Crystal & Space group & Method & Coefficient of linear thermal expansion parallel to c at 300 K (machine learning force field) [10⁻⁶/K] & experimental value \\
\hline
scandium orthoborate & R-3c & a learned potential, quasi-harmonic to first order, on a structure that the potential relaxed and DFT didn't & 10.8 & ScBO3 (calcite type, R-3c): linear thermal expansion coefficient = 9.72 10⁻⁶/K (along c, 298 K) \\